HSE06 on r2SCAN geometries gives 4H-SiC (P63mc) with Sb on 2.78% of the C sites (1.3×10²¹ cm⁻³) (periodic array of neutral dopants, site beside 4 Si (hexagonal), at the undoped r2SCAN lattice, site symmetry 3m, no spin-orbit coupling) (remark: not checked against measurements; another form is close in energy, and other methods may prefer it; the valence band edge is ill-defined) a mean energy of the Sb p level in the valence band (above the valence band edge) of -0.14 eV, a bottom of the Sb p level in the valence band (above the valence band edge) of -0.24 eV, a top of the Sb p level in the valence band (above the valence band edge) of -0.11 eV, a filling of the Sb p level in the valence band of 100 % and a share on Sb of the Sb p level in the valence band of 28 %. LAK on r2SCAN geometries gives Sb-doped 3C-SiC (F-43m) with 3.12% of the C sites substituted (1.5×10²¹ cm⁻³) (periodic array of neutral dopants, at the undoped r2SCAN lattice, no spin-orbit coupling) (remark: not checked against measurements) a mean energy of the Sb p level in the valence band (above the valence band edge) of -0.34 eV, a bottom of the Sb p level in the valence band (above the valence band edge) of -0.77 eV, a top of the Sb p level in the valence band (above the valence band edge) of -0.03 eV, a filling of the Sb p level in the valence band of 100 % and a share on Sb of the Sb p level in the valence band of 30 %.